First-principles data

* mono-H-terminated Si(100)-(2×1) (one H bonded to each dimer atom), etch step H(g) → H (on its neighbour Ge), with the surface's Si-Ge parted (the first reaction of H• near the Si-Ge back bond of (*Ge)2(*SiH)SiH; Ge in place of two of the site's Si neighbours), lateral cell area of 1.18 nm²: r2SCAN+rVV10 (remark: this method missed its lab check on barriers; another bond may react more easily; no saddle was found; semilocal DFT tends to lower or remove radicals' barriers) ETS − EIS 0.00 eV
* hydroxylated low-cristobalite SiO2(101) with 4.9 non-geminal silanols per nm², etch step (*O)2SiF2 + HCl(g) → (*O)SiClF2 + *OH (HCl breaking the Si-O back bond; once the site has reacted with 1 HF), lateral cell area of 1.63 nm²: RPBE//r2SCAN+rVV10 (remark: r2SCAN+rVV10 missed its lab check on barriers) activation energy from the adsorbed state 1.66 eV, transition state energy with respect to the separated reactants 1.50 eV, reverse reaction barrier 0.87 eV